First-principles data

[PBEsol + Landauer transport] asymmetric 45.0° tilt grain boundary about [110], (-2 2 7)/(-5 5 3) in bcc Mo (remark: the same calculation in r2SCAN missed its lab check): specific resistance = 1.02 fΩ m², mean electron reflection probability (incident from the (-2 2 7) grain) = 56.4 %, mean electron reflection probability (incident from the (-5 5 3) grain) = 56.1 %, Landauer conductance per area = 0.5496 ×10¹⁵ S/m²
[r²SCAN+rVV10] MoOCl₄ adsorbed on hydroxylated α-cristobalite SiO₂(101) with 4.9 single Si–OH groups per nm², adsorbed as the whole molecule, 0.61 per square nanometre: deformation energy of the surface = 0.10 eV, deformation energy of the adsorbate = 0.14 eV, interaction energy of the deformed adsorbate and surface = -1.18 eV, nonlocal dispersion term of the adsorption energy = -0.40 eV, zero-point energy change on adsorption = 0.02 eV, highest harmonic wavenumber of the adsorbate = 1049 cm-1